Simulation summary

Crystal	System	Functional	Remark	Result
CH3* → CH2* + H* on CH3-precovered Mo(321) (7.2 CH3/nm²)	slab cell with a surface area of 1.11 nm²	harmonic transition-state theory on optB88-vdW//rev-vdW-DF2	the same calculation in rev-vdW-DF2 missed its lab check on clean surfaces' barriers; the search may have missed a lower arrangement of the layer	log10 of the forward rate constant in s⁻¹ (200 °C) 9.3; log10 of the forward rate constant in s⁻¹ (300 °C) 9.9; log10 of the forward rate constant in s⁻¹ (400 °C) 10.4; log10 of the backward rate constant in s⁻¹ (300 °C, per site at unit coverages) 4.5
CH3CH2I(ads) → CH3CHI(ads) + H(ads) on Ru(0001) at an I precoverage of 4.9 nm⁻²	slab cell with a surface area of 1.02 nm²	harmonic transition-state theory on optB88-vdW//rev-vdW-DF2	the same calculation in rev-vdW-DF2 missed its lab check on clean surfaces' barriers	log10 of the forward rate constant in s⁻¹ (200 °C) 1.7; log10 of the forward rate constant in s⁻¹ (300 °C) 3.6; log10 of the forward rate constant in s⁻¹ (400 °C) 4.9; log10 of the backward rate constant in s⁻¹ (300 °C, per site at unit coverages) 6.9
reaction MoBr4* + Si* → MoBr3* + SiBr* on Si-terminated tetragonal MoSi2(112) precovered with 16.9 Si per nm²	slab cell with a surface area of 1.24 nm²	harmonic transition-state theory on optB88-vdW//rev-vdW-DF2	the same calculation in rev-vdW-DF2 missed its lab check on clean surfaces' barriers; the surface itself rearranges; the layer rearranges into a lower form than its reference; an adsorbed state may be short-lived; the layer has a lower arrangement that the search missed; may be too fast, as any rise to the separated fragments isn't counted	log10 of the forward rate constant in s⁻¹ (200 °C, per site at unit coverages) 8.8; log10 of the forward rate constant in s⁻¹ (300 °C, per site at unit coverages) 9.5; log10 of the forward rate constant in s⁻¹ (400 °C, per site at unit coverages) 9.9
RhCl(PF3)2(ads) → Rh(PF3)2(ads) + Cl(ads) on Rh(211) at an Al precoverage of 5.6 nm⁻²	slab cell with a surface area of 1.78 nm²	harmonic transition-state theory on optB88-vdW//rev-vdW-DF2	the same calculation in rev-vdW-DF2 missed its lab check on clean surfaces' barriers; an adsorbed state may be short-lived; it may split as it lands; may be too fast, as any rise to the separated fragments isn't counted	log10 of the forward rate constant in s⁻¹ (200 °C) 12.2; log10 of the forward rate constant in s⁻¹ (300 °C) 12.2; log10 of the forward rate constant in s⁻¹ (400 °C) 12.2
reaction IrCp(CO)2* + H* → Ir(CO)2* + CpH* on Ir(211) precovered with 5.5 H per nm²	slab cell with a surface area of 1.82 nm²	harmonic transition-state theory on rev-vdW-DF2	this method missed its lab check on clean surfaces' barriers; an adsorbate's ring lies on the surface, and has nearly left its metal; the barrier may be too low, as DFT didn't follow the whole path; only an estimate, as no saddle converged; may be too fast, as any rise to the separated fragments isn't counted	log10 of the forward rate constant in s⁻¹ (200 °C, per site at unit coverages) 3.0; log10 of the forward rate constant in s⁻¹ (300 °C, per site at unit coverages) 4.9; log10 of the forward rate constant in s⁻¹ (400 °C, per site at unit coverages) 6.2
CH3NCH2* fragmentation step giving CH3N* + CH2* on a CoSi2(110) slab with an Co/Si mixed termination	-	harmonic transition-state theory on r2SCAN+rVV10//rev-vdW-DF2	the same calculation in rev-vdW-DF2 missed its lab check on barriers	log10 of the forward rate constant in s⁻¹ (200 °C) 5.8; log10 of the forward rate constant in s⁻¹ (300 °C) 7.1; log10 of the forward rate constant in s⁻¹ (400 °C) 8.0; log10 of the backward rate constant in s⁻¹ (300 °C, per site at unit coverages) -1.8; log10 of the reaction probability per collision from the gas (300 °C) 0.0
dissociation of H from adsorbed AlH3(N(CH3)3), leaving AlH2(N(CH3)3)* with H* also adsorbed, on the Al-terminated (10-11) facet of Ni2Al3	-	harmonic transition-state theory on r2SCAN+rVV10//rev-vdW-DF2	the same calculation in rev-vdW-DF2 missed its lab check on barriers	log10 of the forward rate constant in s⁻¹ (200 °C) 7.9; log10 of the forward rate constant in s⁻¹ (300 °C) 8.9; log10 of the forward rate constant in s⁻¹ (400 °C) 9.7; log10 of the backward rate constant in s⁻¹ (300 °C, per site at unit coverages) 9.6; log10 of the reaction probability per collision from the gas (300 °C) 0.0
adsorbed CH2CCN → adsorbed CH2CC + adsorbed N on θ-CuAl2(101) with Al/Cu termination	-	harmonic transition-state theory on r2SCAN+rVV10//rev-vdW-DF2	the same calculation in rev-vdW-DF2 missed its lab check on barriers	log10 of the forward rate constant in s⁻¹ (200 °C) 4.5; log10 of the forward rate constant in s⁻¹ (300 °C) 5.9; log10 of the forward rate constant in s⁻¹ (400 °C) 6.8
the reaction Al(C2H5)3* → Al(C2H5)2* + C2H5* on Al/Ru-terminated RuAl(110)	-	harmonic transition-state theory on r2SCAN+rVV10//rev-vdW-DF2	the same calculation in rev-vdW-DF2 missed its lab check on barriers; the slab's lower magnetic state isn't used	log10 of the forward rate constant in s⁻¹ (200 °C) 9.7; log10 of the forward rate constant in s⁻¹ (300 °C) 10.4; log10 of the forward rate constant in s⁻¹ (400 °C) 10.8; log10 of the backward rate constant in s⁻¹ (300 °C, per site at unit coverages) 6.5; log10 of the reaction probability per collision from the gas (300 °C) 0.0
reaction Al(CH3)2Cl* → Al(CH3)2* + Cl* on Al/Ni-terminated NiAl(110) with 2.4 dmap (1-dimethylamino-2-propoxide) per nm² preadsorbed	1.64 nm² cell, dmap: 1-dimethylamino-2-propoxide	harmonic transition-state theory on RPBE//rev-vdW-DF2	the layer has a lower arrangement that the search missed; may be too fast, as any rise to the separated fragments isn't counted	log10 of the forward rate constant in s⁻¹ (200 °C) 10.0; log10 of the forward rate constant in s⁻¹ (300 °C) 10.5; log10 of the forward rate constant in s⁻¹ (400 °C) 10.8
reaction HfCp(NH)Cl2* + H* → HfCp(NH)Cl* + HCl* on Hf/N-terminated HfN(100)	-	harmonic transition-state theory on RPBE//rev-vdW-DF2	the surface itself rearranges; freeing the products takes more than this barrier; only an estimate, as no saddle converged; a reactant or product has no intact minimum	log10 of the forward rate constant in s⁻¹ (200 °C, per site at unit coverages) -3.1; log10 of the forward rate constant in s⁻¹ (300 °C, per site at unit coverages) -0.4; log10 of the forward rate constant in s⁻¹ (400 °C, per site at unit coverages) 1.6
the reaction Al(N(CH3)2)2(acac)* → Al(N(CH3)2)(acac)* + N(CH3)2* on Al/Cu-terminated η2-CuAl(001) (axes b < c < a)	acac: acetylacetonate	harmonic transition-state theory on rev-vdW-DF2	this method missed its lab check on barriers	log10 of the forward rate constant in s⁻¹ (200 °C) 8.6; log10 of the forward rate constant in s⁻¹ (300 °C) 9.5; log10 of the forward rate constant in s⁻¹ (400 °C) 10.1; log10 of the backward rate constant in s⁻¹ (300 °C, per site at unit coverages) 8.7; log10 of the reaction probability per collision from the gas (300 °C) 0.0